Calculated properties

Calculations on the reaction P-O + NH3 → P-NH2 + H-O of one molecule with one P-O bond in phosphosilicate glass (PSG) with P:Si = 1:8 (Si32P4O74 model) (attack on the P of an PO4 unit at one 1.58 Å bond chosen for a low saddle point, leaving O shared by 2 P with a bridging angle of 132°) with r2SCAN+rVV10 (remark: barely checked against measurements; the glass is a bond-switching model; other bonds change too; probably about 0.2 eV too low, to judge by coupled cluster on molecules; includes the molecule's move from another atom, where it may react more easily) yield a barrier to reaction from the molecule's energetically most favourable state beside the bond of 2.03 eV.

Calculations on the reaction N-SiCl3* + N2H4 → N-SiCl2(NHNH2)* + HCl (co-reactant's ligand exchange; following N-H* + SiCl4 → N-SiCl3* + HCl; the grafted Si is bonded to one NH of the surface) on β-Si3N4(0001) with 6.0 surface NH2 and 6.0 surface NH species per square nanometre (1.50 nm² slab cell) with rev-vdW-DF2//r2SCAN+rVV10 (remark: r2SCAN+rVV10 missed its lab check on barriers) yield a barrier height referenced to the adsorbed state of 0.69 eV and a transition-state energy relative to the separated reactants of 0.07 eV.

With rev-vdW-DF2//r2SCAN+rVV10, we obtain for the reaction O-H* + (O)2WF4* → (O)3WF3* + HF (later ligand exchange; following O-H* + WF6 → O-WF5* + HF and then O-H* + O-WF5* → (O)2WF4* + HF; the grafted W is bonded to two O of the surface) on amorphous SiO2 with a surface OH concentration of 4.1 per nm² (1.45 nm² slab cell) (remark: r2SCAN+rVV10 missed its lab check on barriers; a higher saddle may lie on the way; may be largely strain; one patch of a glass that a learned potential made) an activation energy of 2.04 eV and a reverse reaction barrier relative to the adsorbed product state of 0.08 eV.

With r2SCAN+rVV10, we obtain for the reaction Si2H6(g) → Si2H5* + H* (dissociative adsorption) at the two atoms of one dimer (bare Si and bare Si) on bare Si(001)-2×1 in a supercell containing four dimers (1.18 nm² slab cell) (remark: this method missed its lab check on barriers) a barrier height referenced to the adsorbed state of 0.11 eV, a transition-state energy relative to the separated reactants of -0.45 eV, a reverse activation energy of 2.09 eV and an overall activation energy, largest rise from any state to a later one of 0.11 eV.

With rev-vdW-DF2//r2SCAN+rVV10, we obtain for the reaction 2 As (top layer) → As2(g) + a dimer vacancy (desorption of a group V dimer) at the two atoms of one dimer (bare As and bare As) on bare In0.5Ga0.5As (001) slab with a c(4×4)β surface reconstruction (central member of a block of dimers, supercell area 1.38 nm²) (remark: not checked against measurements; for the first to leave a perfect terrace; no saddle was found; one random arrangement of the alloy) an activation energy of 3.54 eV.

Calculations on the etch step HF(g) → F (on 1 W) + H (on 1 O) (HF splitting its H-F bond, starting over W and O) on W(110), with half a layer of O in threefold hollows (2×1) (1.13 nm² cell) with RPBE//r2SCAN+rVV10 (remark: not checked against measurements) yield an E(TS) − E(adsorbed state) of 0.10 eV, a transition-state energy relative to the separated reactants of 0.16 eV, a reverse activation energy of 0.44 eV and an overall energy barrier (largest energy rise from any state to any later state) of 0.16 eV.

With r2SCAN+rVV10, we obtain for the reaction C3H9OSi* + H2 → C3H10OSi + H* at a full inhibitor layer of (dimethylamino)trimethylsilane (bound by SiMe3(NMe2) + H* → SiC3H9* + C2H7N; 2.7 per nm²) on OH-terminated amorphous Al2O3 (7.2 OH nm⁻²) (lateral cell area: 1.11 nm²) (remark: this method missed its lab check on layers' densities and losses; one patch of a glass that a learned potential made; the slab has a lower form) a surface reaction barrier starting from the adsorbed state of 2.01 eV, a transition-state energy relative to the separated reactants of 1.91 eV, an energy of the adsorbed products relative to the separated reactants of 1.63 eV, a ΔE_r for non-interacting reactants going to non-interacting products of 2.01 eV and a desorption energy of the gaseous by-product of 0.38 eV.

With HSE06-D3(BJ)//r2SCAN+rVV10, we obtain for the reaction O-H* + WF6 → O-WF5* + HF (first ligand exchange) on hydroxylated m-HfO2(-111) with 2.3 terminal and 2.3 bridging OH groups per nm² (1.31 nm² slab cell) (remark: r2SCAN+rVV10 missed its lab check on barriers; other bonds change too; the saddle covers only part of the step) a barrier height referenced to the adsorbed state of 0.90 eV, a transition-state energy relative to the separated reactants of -1.71 eV and a reverse reaction barrier relative to the adsorbed product state of 0.43 eV.

With r2SCAN+rVV10, we obtain for the reaction O-H* + (O)2TiCl2* → (O)3TiCl* + HCl (later ligand exchange; following O-H* + TiCl4 → O-TiCl3* + HCl and then O-H* + O-TiCl3* → (O)2TiCl2* + HCl; the grafted Ti is bonded to two O of the surface) on hydroxylated anatase-phase TiO2 (001), terminal OH site density 4.7 per nm² (1.28 nm² slab cell) (remark: this method missed its lab check on barriers; may be largely strain) an activation energy of 1.04 eV and a reverse activation energy from an intermediate of 0.52 eV.

Calculations on the reaction WF6 → WF5* + F* (dissociative adsorption) on adsorbate-free Mo(110) (1.12 nm² slab cell) with RPBE//r2SCAN+rVV10 (remark: r2SCAN+rVV10 missed its lab check on barriers; a barrierless path may exist; a higher saddle may lie on the way; other bonds change too; the saddle covers only a later part of the step) yield an activation barrier from the start of the path of -0.01 eV, a transition-state energy relative to the separated reactants of -0.60 eV and a reverse activation energy of 1.19 eV.

Calculations on the reaction RuO4 → RuO3* + O* on clean platinum (111) surface (lateral cell area: 1.07 nm²) with rev-vdW-DF2//r2SCAN+rVV10 (remark: r2SCAN+rVV10 missed its lab check on barriers; a structure isn't fully relaxed; its electronic state is in doubt) yield a surface reaction barrier starting from the adsorbed state of 0.64 eV and a transition-state energy relative to the separated reactants of -1.13 eV.

Calculations on the reaction AsH3(g) + H* → AsH2* + H2(g) (exchange with a surface group; the two bonds swap partners) at a surface Ge atom on (111) face of germanium capped with hydrogen atoms (1.25 nm² slab cell) with rev-vdW-DF2//r2SCAN+rVV10 (remark: not checked against measurements) yield a barrier height referenced to the adsorbed state of 1.53 eV, a transition-state energy relative to the separated reactants of 1.40 eV, a reverse reaction barrier relative to the adsorbed product state of 2.01 eV and an effective energy barrier including the desorption step (largest climb from any state to any later state) of 1.53 eV.

With r2SCAN+rVV10, we obtain for the etch step CH3Cl(g) → CH3 (on 1 O and 1 Sr) + Cl (on 2 Sr) (CH3Cl breaking its C-Cl bond) on bare SrO-terminated tetragonal SrTiO3(001) (lateral cell area of 1.21 nm²) (remark: not checked against measurements) an E(TS) − E(adsorbed state) of 1.05 eV, a transition-state energy relative to the separated reactants of 0.58 eV and a reverse activation energy of 2.49 eV.

With RPBE//r2SCAN+rVV10, we obtain for the reaction In(CH3)3(g) → In(CH3)2* + CH3* (dissociative adsorption) at two atoms of one trimer (bare As and bare As) on (111)B-oriented GaAs with a clean 2×2 surface (1.66 nm² slab cell) (remark: r2SCAN+rVV10 missed its lab check on barriers) a barrier height referenced to the adsorbed state of 1.43 eV, a transition-state energy relative to the separated reactants of 1.70 eV and an overall activation energy, largest rise from any state to a later one of 1.70 eV.

With rev-vdW-DF2//r2SCAN+rVV10, we obtain for the reaction InCH3(g) + H* → InH(CH3)* (insertion in a surface bond) at a surface Ga atom on hydrogen-terminated GaN(0001) surface (H-covered to 0.75 monolayer, 1.05 nm² periodic surface cell) (remark: not checked against measurements) a barrier height referenced to the adsorbed state of 1.56 eV and a transition-state energy relative to the separated reactants of -0.43 eV.

Calculations on the reaction CH3* + H* → CH4(g) (recombinative desorption) at the two atoms of one dimer (Ga-CH3 and P-H) on otherwise clean (2×4)-reconstructed (001) surface of GaP with mixed dimers (2.36 nm² slab cell) with HSE06-D3(BJ)//r2SCAN+rVV10 (remark: r2SCAN+rVV10 missed its lab check on barriers; a higher saddle may lie on the way; the surface rearranged as it relaxed) yield an activation energy of 1.67 eV and a reverse reaction barrier relative to the adsorbed product state of 1.62 eV.

Calculations on the reaction SiMe2(NMe2)2 → C6H17N2Si* + H* (by C-H scission; SiMe2(NMe2)2 = bis(dimethylamino)dimethylsilane) on clean ruthenium (0001) surface (lateral cell area: 1.01 nm²) with r2SCAN+rVV10 (remark: this method missed its lab check on barriers) yield a surface reaction barrier starting from the adsorbed state of 0.23 eV and a transition-state energy relative to the separated reactants of -1.84 eV.

With r2SCAN on r2SCAN+rVV10 geometries, we obtain for the reaction Si-N + CH3OH → Si-OCH3 + H-N of one molecule with one Si-N bond in hydrogenated amorphous silicon nitride (SiN:H) with 20% H (modelled as Si44N62H26) (mean over 3 typical bonds) (remark: barely checked against measurements; the glass is a bond-switching model; probably about 0.2 eV too low, to judge by coupled cluster on molecules; many such bonds gave no path; at some sites the attacked bond doesn't fully break; a higher saddle may lie on the way; at some sites it includes the molecule's move from another atom, where it may react more easily) a barrier to reaction from the molecule's energetically most favourable state beside the bond of 1.86 eV.

Calculations on the reaction O-H* + AsH3 → O-AsH2* + H2 on a-Si2N2O with mixed termination (1.7 NH2 + 3.4 OH + 3.4 NH per nm²) (lateral cell area: 1.18 nm²) with HSE06-D3(BJ)//r2SCAN+rVV10 (remark: r2SCAN+rVV10 missed its lab check on barriers; its edge-sharing tetrahedra may be unusually reactive; one patch of a glass that a learned potential made; the slab has a lower form) yield a surface reaction barrier starting from the adsorbed state of 2.45 eV and a transition-state energy relative to the separated reactants of 2.06 eV.

With r2SCAN+rVV10, we obtain for the reaction Al (adatom) + Si (top layer) → Al (top layer) + Si (adatom) (an adatom's exchange into the top layer) on clean Si(001)-(2×1) under +3.0% biaxial strain (2.51 nm² slab cell) (remark: not checked against measurements; a bare dimer is flat rather than buckled in some state; its electronic state is in doubt; on this stretched face a flat dimer may be lower) an activation energy of 1.07 eV and a reverse activation energy of 1.01 eV.

Calculations on the reaction CH3* + H* → CH4(g) (recombinative desorption) at neighbouring atoms of two dimers in one row (Si-CH3 and Ge-H) on H-terminated Si(001)-(2×1) except at the reaction site (2.36 nm² slab cell) with r2SCAN+rVV10 (remark: this method missed its lab check on barriers; a state with two lone dangling bonds may have a lower, spin-polarized form) yield an activation energy of 2.76 eV and a reverse reaction barrier relative to the adsorbed product state of 1.08 eV.

With optB88-vdW//r2SCAN+rVV10, we obtain for the reaction O-H* + TiCl4 → O-TiCl3* + HCl on native copper oxide modeled as Cu2O(100) with 5.6 bridging OH nm⁻² (lateral cell area: 1.43 nm²) (remark: r2SCAN+rVV10 missed its lab check on barriers; includes a rearrangement of the surface) a surface reaction barrier starting from the adsorbed state of 0.50 eV.

Calculations on the reaction tBuCOOH → O2CtBu* + H* (by O-H scission; tBuCOOH = pivalic acid) on clean copper (111) surface (lateral cell area: 0.88 nm²) with optB88-vdW//r2SCAN+rVV10 (remark: r2SCAN+rVV10 missed its lab check on barriers) yield a surface reaction barrier starting from the adsorbed state of 0.75 eV and a transition-state energy relative to the separated reactants of 0.05 eV.

Calculations on the reaction Ru(EtCp)* + H2 → RuH* + EtCpH on hydroxylated monoclinic ZrO2(-111), with 4.5 bridging OH per nm², carrying the product of O-H* + Ru(EtCp)2 → O-Ru(EtCp)* + EtCpH (lateral cell area: 1.33 nm²) with ωB97M-V//r2SCAN+rVV10 (remark: not checked against measurements; a lower path may exist; the precursor's own reaction is doubtful) yield a surface reaction barrier starting from the adsorbed state of 1.49 eV and a transition-state energy relative to the separated reactants of 1.27 eV.